Simulation summary

Ba2HgO2Br2 in C2/m by HSE06 -> calculated electronic band gap 4.93 eV
Zn5S3Te2 in C2 by PBEsol -> calculated electronic band gap 1.48 eV